Computed values

According to PBE, TcMnBe₂ (P4/nmm, no. 129) has a net magnetization of 0.00 μB per atom.
According to r2SCAN+U, CuMn₄Cr₃F₂₀ (P1̄, no. 2) (remark: the magnetic order is undecided) has a net magnetization of 0.96 μB per atom.
According to PBE, V₇Cr₂B₂C₇ (Cmmm, no. 65) has a net magnetization of 0.00 μB per atom.
At the r2SCAN level, Ra₂Ba₂Ta₂O₉ (P6₃/mmc, no. 194) shows a net magnetization of 0.00 μB per atom.